Calculated properties

Within rev-vdW-DF2, the transition state for diffusion of B into the Al-terminated θ-CuAl2(001) surface (B areal density 1.4 nm⁻², path endpoints: lowest-energy subsurface sites ≤ 2.15 Å and 2.15–4.3 Å deep) is found to have a largest host-lattice atomic displacement u_max of 0.55 Å and an energy penalty for host lattice deformation of 0.90 eV. a free pair of neutral antimony and xenon atoms (lowest electronic state found, relative to the separated-atom limit) was studied in scalar-relativistic r2SCAN (remark: not checked against measurements), where its interaction energy at a separation of 1.4 Å equals 72.37 eV, its interaction energy at a separation of 1.5 Å equals 51.47 eV, its interaction energy at a separation of 1.6 Å equals 36.67 eV, its interaction energy at a separation of 1.8 Å equals 18.57 eV, its interaction energy at a separation of 2 Å equals 9.421 eV and its interaction energy at a separation of 2.2 Å equals 4.912 eV. antipolar orthorhombic (Pbca) HfO2 with Zr on 50% of the cation sites, with the dopants filling adjacent cation planes in turn, normal to the polar phase's b axis (stress-free, Hf16Zr16O64 cell) was studied in GGA-PBEsol, where its theoretical electronic band gap (counting any defect levels) equals 3.99 eV. Within RPBE//r2SCAN+rVV10, the removal of one surface atom as Ru(g) on initially clean Ru(0001) after adsorption of 11.9 S atoms per nm² (A = 0.76 nm² per surface cell) (remark: not checked against measurements; a rebuilt layer, which a real surface needn't reach; an upper bound) is found to have an energy of removal at the most favourable site found, using surface ligands where any are needed of 6.48 eV. Within RPBE//r2SCAN+rVV10, the reaction Al* + 3 F* + CO(g) → Al vacancy + AlF3(CO)(g) at a top Al atom (originally bonded to 5 F) on 5-coordinate surface site on α-AlF3(01-12) (A = 1.92 nm² per surface cell) (remark: not checked against measurements) is found to have an overall ΔE per removed atom of 2.73 eV. Within r2SCAN+rVV10, the etch step Br2(g) → Br (on 1 Mg) + Br (on 1 O) (Br2 breaking its Br-Br bond) on bare MgO(100) (1.41 nm² cell) is found to have a TS bond distance of the Br–Br bond cleaved in the reaction of 3.69 Å. Within RPBE//r2SCAN+rVV10, the ligand transfer F* + Zn(CH3)2 → CH3* + ZnF(CH3), which hands CH3 to a top Hf atom (originally bonded to 5 F and 3 O) on fluorinated m-HfO2(-111) with 18.3 F/nm² (A = 1.31 nm² per surface cell) (remark: not checked against measurements; the starting site has a lower form; the surface is metastable, as it has a lower form) is found to have an E_ads before reaction (negative = bound) of 0.35 eV, a reaction energy from the separated reactants to the separated products of 1.33 eV, a ΔE_rxn (separated reactants → adsorbed products, before desorption) of -0.43 eV and a ΔE_des of the gaseous product of 1.76 eV. cleavage of the bond between Al and N(CH3)2 in CpAl(N(CH3)2)2* yielding CpAl(N(CH3)2)* + N(CH3)2* on the Al/Co-terminated CoAl(110) slab was studied in r2SCAN+rVV10//rev-vdW-DF2 (remark: the same calculation in rev-vdW-DF2 missed its lab check; the slab's lower magnetic state isn't used), where its apparent activation energy relative to the gas-phase reactant equals -3.25 eV. an extra K atom in amorphous Si4O5N2 (charge +1, mean over cells) was studied in r²SCAN (remark: a learned potential made the glass), where its Bader charge of K in the initial state of the migration equals 0.90 e, its initial-state total magnetic moment for migration equals 0 Bohr magnetons, its distance between K and the closest neighboring atom in the initial configuration for migration equals 2.71 Å and its E_strain of the glass (initial state of migration) equals 0.21 eV. A Zn atom (neighbours O at 1.91, 1.92, 1.95 and 2.12 Å; nearest metal Zn at 2.75 Å) in a-Ga-Zn-O (cation ratio Ga:Zn = 1:2) (defect-free, melt-quenched sample 2) was studied in LAK ΔSCF on r2SCAN geometries (remark: not checked against measurements; a learned potential made the glass), where its Zn 2p XPS binding energy shift vs. the mean over Zn atoms in the defect-free film equals -0.08 eV. AlB2-type ScB2 in P6/mmm was studied in PBEsol + Boltzmann transport (remark: the same calculation in r2SCAN missed its lab check), where its phonon-limited electrical resistivity along a at 673 K equals 23.4 μΩ cm, its phonon-limited electrical resistivity along c at 673 K equals 28.0 μΩ cm and its direction-averaged phonon-limited resistivity at 673 K equals 24.7 μΩ cm. The reaction Si-O + HF → Si-F + H-O of one molecule with one Si-O bond in compacted amorphous SiO2 (one typical bond, r = 1.62 Å, θ(Si–O–Si) = 139°, nearest neighbors of attacked Si: 4 O, of leaving O: 2 Si) was studied in rev-vdW-DF2 on r2SCAN+rVV10 geometries (remark: barely checked against measurements; the glass is a bond-switching model; probably about 0.2 eV too low, to judge by coupled cluster on molecules; the attacked bond doesn't fully break), where its reaction barrier measured from the free molecule and the empty glass equals 1.13 eV and its barrier to reaction from the molecule's energetically most favourable state beside the bond equals 1.06 eV. Within ωB97M-V/SMD//B3LYP-D4, F⁻-induced Sc–O bond scission in the Sc2O3 model cluster Sc(OH)F(H2O)-OSc(OH)2(H2O) in water (3 additional explicit water molecules, 1 M etchant, alternative to the lowest pathway found, incoming group binds to the metal first) (remark: this method missed its lab check; the metal has fewer neighbors than in many solids, so may react far more easily than its film; the metal may hold too few waters; ωB97M-V's barriers on metals are below measured ones; forms with a further bridge, which can be much lower, were left out) is found to have a Gibbs free energy barrier at 25 °C (largest rise from the reactants or any preceding minimum) of 53.0 kJ mol⁻¹. alpha-Ga2O3 in R-3c (isotropic average) was studied in HSE06 (partly with r2SCAN force constants) + Boltzmann transport (3- and 4-phonon scattering) (remark: not checked against measurements), where its κph at room temperature for monoisotopic material equals 14.8 W/(m K). Within scalar-relativistic CCSD(T), a free pair of neutral germanium and xenon atoms (lowest electronic state found, relative to the separated-atom limit) (remark: not checked against measurements) is found to have an interaction energy at a separation of 2.2 Å of 2.293 eV, an interaction energy at a separation of 2.4 Å of 0.991 eV, an interaction energy at a separation of 2.6 Å of 0.366 eV, an interaction energy at a separation of 2.8 Å of 0.079 eV and an interaction energy at a separation of 3 Å of -0.042 eV. Sb on the Se site (Sb_Se) in GeAsSe in Pnna was studied in HSE (remark: not checked against measurements), where its PL band width W(300 K) for hole capture by the -1 state equals 0.21 eV. F⁻-induced Si–N bond scission in the SiCN model cluster Si(OH)3-NHCH3 in water (plus 3 explicit H2O, etchant conc. 1 M, proceeding associatively on a path other than the lowest found) was studied in ωB97M-V/SMD//B3LYP-D4 (remark: this method missed its lab check; ωB97M-V's Si-N barriers are far below those from measured etch rates), where its Gibbs free energy barrier at 25 °C (largest rise from the reactants or any preceding minimum) equals 52.3 kJ mol⁻¹. Interstitial vanadium (V, which isn't a vacancy) in zinc-blende SiGe in F-43m (an ordered alloy, net spin 2 μB at charge +1 and 1 μB at charge 0, in a metastable form at charge +1) was studied in HISS (remark: a lower electronic state was found; the spin is unsure; this method missed its lab check), where its (+/0) CTL above the VBM equals 1.27 eV and its (+/0) CTL below the CBM equals 0.08 eV. the aqueous cleavage of the Si-O bond of Si(OH)3-OB(OH)2 (a cluster model of borosilicate glass) by HF (3 further explicit waters, etchant at 1 mol/L, associative path) was studied in r2SCAN-D4/SMD//B3LYP-D4 (remark: this method missed its lab check), where its relative Gibbs energy of the pre-reactive complex (25 °C, separated reactants as zero) equals 5.5 kJ mol⁻¹, its Gibbs energy of activation Δ‡G for TS1 measured from the isolated reactants (formation of the Si-F bond, 25 °C) equals 53.9 kJ mol⁻¹, its ΔG(INT1, adduct) at 25 °C relative to separated reactants equals 20.6 kJ mol⁻¹, its Gibbs energy ΔG of the 2nd intermediate (addition complex) relative to the infinitely separated reactants at 25 °C equals 26.5 kJ mol⁻¹ and its Gibbs free energy of the product complex relative to the separated reactants at 25 °C equals -8.6 kJ mol⁻¹. RuSb in Pnma was studied in RPBE (remark: not checked against measurements), where its electron-phonon coupling constant λ equals 0.738, its electron–phonon transport coupling parameter λtr for current along a equals 0.962, its λtr along the b axis equals 0.728, its λtr,c equals 0.917 and its ω_log equals 11.2 meV. Within transition-state theory on r2SCAN+rVV10, the reaction N-H* + MoCl5 → N-MoCl4* + HCl at a full inhibitor layer of dichlorodimethylsilane (bound by SiMe2Cl2 + H* → SiC2H6Cl* + HCl; 2.6 per nm²) on amorphous Si3N4 with surface densities of 4.3 NH2 and 4.3 NH per nm² (10 Pa gas pressure, 1.16 nm² cell) (remark: not checked against measurements; from a constrained structure, not a true saddle; its edge-sharing tetrahedra may be unusually reactive; its electronic state is in doubt; one patch of a glass that a learned potential made; the slab has a lower form; with estimated vibrations) is found to have a log10 of the site-normalized net reaction rate in s⁻¹ at 250 °C, with competing channels neglected of -4.5, a log10 of the site-normalized net reaction rate in s⁻¹ at 400 °C, with competing channels neglected of -3.9 and a log10 of the site-normalized net reaction rate in s⁻¹ at 550 °C, with competing channels neglected of -3.6. Within LDA, SrTiO3 crystallized in a perovskite lattice (epitaxial (111) film, -0.5% in-plane biaxial strain, P-1 symmetry, axes apc ≤ bpc ≤ cpc) (remark: the same calculation in r2SCAN+rVV10 missed its lab check; functionals disagree on whether it's polar; r2SCAN+rVV10 missed a lab check of how strain shifts anatase's soft mode; omits the quantum motion that keeps real SrTiO3 non-polar) is found to have a soft TO mode frequency for E ∥ a of 70 cm-1, a wavenumber of the soft transverse optical phonon polarised along b of 70 cm-1, a soft-mode frequency along the c axis of 94 cm-1, a soft-mode dielectric strength normalised to the sum over all polar phonons (E ∥ a) of 0.36, a fractional soft-mode contribution to ε_ion along b of 0.66 and a soft-mode fraction of the ionic dielectric tensor component ε_ion,cc of 0.83. the electron-impact fragmentation of ZrF(OH)3 gas into the cation Zr(OH)3⁺ and the atomic anion F⁻ was studied in CCSD(T)//ωB97X-D3(BJ) (remark: not checked against measurements), where its minimum energy thermochemically required for the reaction at 0 K equals 9.76 eV. Within r2SCAN-D4/SMD//B3LYP-D4 with no outer waters, the aqueous conversion of [Sc(HO2)(H2O)5]²⁺ (distorted pentagonal bipyramidal, singlet, ligand bound by 1 O and 1 OH, protonated at coordinated O) to [Sc(HO2)(H2O)7]²⁺ (dodecahedral, singlet, ligand bound by 1 O, protonated at O) (balanced by liquid water; ligand, in any protonation state: peroxide) (remark: not checked against measurements) is found to have a standard ΔG at 25 °C of 39.1 kJ mol⁻¹. 4H-SiC(0001), with one H on each top Si atom, after adsorbing 2.0 HF per nm² (A = 0.98 nm² per surface cell) was studied in HSE06//r2SCAN+rVV10 (remark: a rebuilt layer, which a real surface needn't reach; on the hexagonally stacked one of this polytype's two terraces; r2SCAN+rVV10 missed its lab check on level shifts), where its VBM of the upper half of the slab vs. vacuum equals -7.07 eV and its LUMO level of the upper half of the slab relative to vacuum equals -3.40 eV. w-Al0.67Sc0.33N:(Ti,C) with Ti substituting 4.17% of cations and C substituting 4.17% of anions (0 GPa, Al30Sc16Ti2C2N46 quasirandom supercell, single configuration, one polar domain) was studied in HSE (remark: not checked against measurements), where its elastic constant C11 equals 312 GPa, its elastic constant C12 equals 153 GPa, its elastic constant C13 equals 133 GPa, its elastic constant C33 equals 197 GPa and its elastic constant C44 equals 108 GPa. Within r2SCAN on r2SCAN+rVV10 geometries, a vacancy of Pb paired with a vacancy of O at the head-to-tail 90° domain wall on (101) in tetragonal PbTiO3 (charge 0, defect at (0, 0, 0) and (-0.5, 0, -0.5) of the non-polar parent's cell, one defect per 89 Å² of wall) (remark: not checked against measurements) is found to have a defect binding energy at the domain wall, where positive values favour binding of 0.251 eV and an absolute difference in defect energy between the two domains of 0.002 eV. a free pair of neutral calcium and hafnium atoms (lowest-energy state found, μ > 0 for Hf(δ+) polarity) was studied in scalar-relativistic r2SCAN, where its electric dipole moment at an internuclear distance of 0.7 Å equals -0.88 D, its electric dipole moment at an internuclear distance of 0.8 Å equals -0.07 D, its electric dipole moment at an internuclear distance of 0.9 Å equals -0.81 D, its electric dipole moment at an internuclear distance of 1 Å equals -0.35 D, its electric dipole moment at an internuclear distance of 1.1 Å equals -0.06 D and its electric dipole moment at an internuclear distance of 1.2 Å equals -0.22 D. Within r²SCAN, D022 NbAl3 in I4/mmm (relaxed using the r2SCAN functional) is found to have an average Fermi velocity of 4.23 ×10⁵ m/s. Within HSE, substitutional P on the S site in freestanding 2H-MoS2 monolayer (remark: the carrier is lower when delocalised; such values missed their lab check) is found to have a (+/0) CTL above the VBM of -0.38 eV, a (+/0) CTL below the CBM of 2.61 eV and a (+1/0) transition level referenced to vacuum of -6.76 eV. A Ga atom (neighbours O at 1.82, 1.84 and 1.88 Å; nearest metal In at 3.09 Å; 1.93 Å from the defect) with the most spin in its sphere at an O vacancy (charge +1; the missing O was bonded to 2 In and 2 Ga; nearest metals Ga at 1.9 Å, In at 2.1 Å, Ga at 2.5 Å, In at 2.6 Å and Ga at 3.4 Å) in amorphous InGaZnO4 with a low mass density of 5.53 g cm⁻³ was studied in r²SCAN (remark: not checked against measurements; a learned potential made the glass; this method's Ga and In couplings were 30 to 70% too small in two measured radicals; the isotropic part lacks core polarization; this form is never the stable one in HSE06), where its A_iso(⁶⁹Ga) equals 1475 MHz, its principal ⁶⁹Ga hyperfine coupling constant of smallest magnitude equals 1413 MHz, its ⁶⁹Ga hyperfine tensor eigenvalue of second-largest magnitude equals 1414 MHz and its ⁶⁹Ga HFC tensor principal value of greatest magnitude equals 1598 MHz. Within r²SCAN, hydrogen interstitial defect in a-In-Zn-O, In/Zn = 1/1 (q = 0, d(H–Zn) = 1.70 Å, d(H–In) = 2.07, 2.43 Å, nearest H···O = 2.40 Å) (remark: a learned potential made the glass) is found to have a Bader net charge on hydrogen of -0.26 e.